Calculated properties

Formula  Space group  Case  Theory  Remark  Result
4H-silicon carbide  -  Be_Si defect, 4H phase, 1×10²⁰ cm⁻³ defects on Si h sites, charge state -2, without free-carrier scattering, orientationally averaged  PBEsol (partly with r2SCAN force constants) + T-matrix and Boltzmann transport  the same calculation in r2SCAN missed its lab check on dopants that give free carriers; the defect's scattering is probably a little low; the change in the bonds probably reaches beyond the atoms calculated  lattice thermal conductivity κL at room temperature including only the force-constant perturbation of the defect 320 W/m-K
diamond cubic Si  Fd-3m  interstitial As, charge +1, no free-carrier scattering  HSE06 (partly with r2SCAN force constants) + T-matrix and Boltzmann transport  the same calculation in r2SCAN missed its lab check on dopants that give free carriers; rough, as it's largely extrapolated to long waves; from a small supercell, whose images affect the defect strongly  300 K lattice thermal conductivity at a defect density of 1E21 cm-3 21.6 W/m-K
wurtzite indium nitride  P6₃mc, No. 186  P_In defect, charge state +2, free-carrier scattering neglected, defect concentration 1 × 10²⁰ cm⁻³, directionally averaged  PBEsol (partly with r2SCAN force constants) + T-matrix and Boltzmann transport  the same calculation in r2SCAN missed its lab check on dopants that give free carriers; the defect's scattering is probably a little low; the host's gap nearly or wholly closes in this functional  300 K lattice thermal conductivity with phonon MFPs boundary-limited to 20 nm 8.55 W/m-K; 300 K lattice thermal conductivity with phonon MFPs boundary-limited to 100 nm 17.6 W/m-K; 300 K lattice thermal conductivity with phonon MFPs boundary-limited to 1000 nm 33.3 W/m-K
α-alumina  -  N_O defect, defect conc. 1E20/cm³, zero charge, 1 unpaired e⁻, directional avg.  HSE06 (partly with r2SCAN force constants) + T-matrix and Boltzmann transport  the same calculation in r2SCAN missed its lab check; leaves out scattering by the defect's spin or reorientation  κ_lat at room temperature with the defects modeled as pure mass disorder 37.3 W/m-K; lattice thermal conductivity κL at room temperature including only the force-constant perturbation of the defect 36.3 W/m-K
zinc-blende GeSi  F-43m  B on Si's site, ordered model, charge -1, no free-carrier scattering, 1e20 defects/cm³  HSE06 (partly with r2SCAN force constants) + T-matrix and Boltzmann transport  the same calculation in r2SCAN missed its lab check on dopants that give free carriers; the real, disordered material conducts heat much less well  300 K lattice thermal conductivity with phonon MFPs boundary-limited to 20 nm 9.38 W/m-K; 300 K lattice thermal conductivity with phonon MFPs boundary-limited to 100 nm 23.4 W/m-K; 300 K lattice thermal conductivity with phonon MFPs boundary-limited to 1000 nm 55.4 W/m-K
ZnInGaO4  R3m  Y on Ga's site, ordered model, neutral, 1e20 defects/cm³, averaged over directions  HSE06 (partly with r2SCAN force constants) + T-matrix and Boltzmann transport  the same calculation in r2SCAN missed its lab check; the real, disordered material conducts heat much less well  300 K lattice thermal conductivity with phonon MFPs boundary-limited to 20 nm 5.39 W/m-K; 300 K lattice thermal conductivity with phonon MFPs boundary-limited to 100 nm 9.47 W/m-K; 300 K lattice thermal conductivity with phonon MFPs boundary-limited to 1000 nm 16.1 W/m-K
zinc-blende indium phosphide  F4̄3m, No. 216  Nb_In defect, charge-neutral, N↑ − N↓ = 2  PBEsol (partly with r2SCAN force constants) + T-matrix and Boltzmann transport  the same calculation in r2SCAN missed its lab check; leaves out scattering by the defect's spin or reorientation; from a small supercell, whose images affect the defect strongly  κL at room temperature with 1 × 10¹⁷ defects/cm³ 51.1 W/m-K; κL at room temperature with 1 × 10¹⁸ defects/cm³ 50.6 W/m-K; κL at room temperature with 1 × 10¹⁹ defects/cm³ 46.2 W/m-K; κph (T = 300 K, N_def = 1 × 10²⁰ cm⁻³) 29.7 W/m-K; 300 K lattice thermal conductivity at a defect density of 1E21 cm-3 14.3 W/m-K
wurtzite zinc oxide  -  Ta_Zn defect, charge state +3, free-carrier scattering neglected, defect concentration 1 × 10²⁰ cm⁻³, directionally averaged  r2SCAN + T-matrix and Boltzmann transport  this method missed its lab check on dopants that give free carriers; the defect's scattering is probably a little low  lattice thermal conductivity κL at room temperature including only the force-constant perturbation of the defect 22.0 W/m-K